DFT results

MgSO4 in P21/c | r²SCAN | magnetic moment per atom: 0.00 μB/atom